Calculated properties

DFT-r2SCAN predicts that orthorhombic Cu<sub>3</sub>AsSe<sub>2</sub>S<sub>2</sub> in No. 42 has a modulus of elasticity in shear of 30.5 GPa, a modulus of elasticity in tension of 80.3 GPa, a Poisson's coefficient ν of 0.32, a mass density of 5.13 g/cc, a bulk modulus (K) of 73.7 GPa and a universal anisotropy of 0.75.
DFT-r2SCAN predicts that monoclinic VCr<sub>2</sub>Se<sub>4</sub> in No. 12 has a modulus of elasticity in shear of 46.3 GPa, a modulus of elasticity in tension of 113 GPa, a Poisson's coefficient ν of 0.22, a mass density of 5.70 g/cc, a bulk modulus (K) of 66.7 GPa and a universal anisotropy of 0.22.
DFT-r2SCAN gives beta-SnF2 in P212121 a modulus of elasticity in shear of 5.1 GPa, a modulus of elasticity in tension of 13.6 GPa, a Poisson's coefficient ν of 0.33, a mass density of 4.75 g/cc, a bulk modulus (K) of 11.4 GPa and a universal anisotropy of 7.2. When SnF2 (monoclinic, C2/c) is measured, the shear modulus is 12.06 GPa (single crystal, 293 K, Hill average of single-crystal constants, ultrasonic pulse), the Poisson's ratio is 0.216 (single crystal, 293 K, Hill average of single-crystal constants, ultrasonic pulse), the density is 4.87 g/cm³ (293 K) and the bulk modulus is 17.19 GPa (single crystal, 293 K, adiabatic, Hill average of single-crystal constants, ultrasonic pulse).
DFT-r2SCAN predicts that B2 ScAl in Pm-3m has a modulus of elasticity in shear of 46.9 GPa, a modulus of elasticity in tension of 118 GPa, a Poisson's coefficient ν of 0.26, a mass density of 3.12 g/cc, a bulk modulus (K) of 81.9 GPa and a universal anisotropy of 6.6.
DFT-r2SCAN predicts that cubic Au<sub>4</sub>SrTe in No. 216 has a modulus of elasticity in shear of 22.7 GPa, a modulus of elasticity in tension of 62.8 GPa, a Poisson's coefficient ν of 0.39, a mass density of 12.6 g/cc, a bulk modulus (K) of 92.6 GPa and a universal anisotropy of 0.11.
DFT-r2SCAN gives orthorhombic SnZr<sub>3</sub> in No. 63 a modulus of elasticity in shear of 46.3 GPa, a modulus of elasticity in tension of 121 GPa, a Poisson's coefficient ν of 0.31, a mass density of 7.29 g/cc, a bulk modulus (K) of 103 GPa and a universal anisotropy of 0.47.
DFT-r2SCAN predicts that trigonal Y<sub>2</sub>O<sub>2</sub>CN<sub>2</sub> in No. 164 has a modulus of elasticity in shear of 28.1 GPa, a modulus of elasticity in tension of 78.7 GPa, a Poisson's coefficient ν of 0.40, a mass density of 4.26 g/cc, a bulk modulus (K) of 129 GPa and a universal anisotropy of 5.2.
DFT-r2SCAN gives monoclinic TiNiSrS<sub>3</sub> in No. 11 a modulus of elasticity in shear of 42.5 GPa, a modulus of elasticity in tension of 107 GPa, a Poisson's coefficient ν of 0.25, a mass density of 4.25 g/cc, a bulk modulus (K) of 71.3 GPa and a universal anisotropy of 0.82.